We ran vdW-DF3-opt1 on Ti2AgPdGa2 [P-6m2] and found that its volume is 15 Å^3/atom.

When GaAlPSb [Pmm2] is calculated with HSE, the electron band mass is 0.17 mₑ.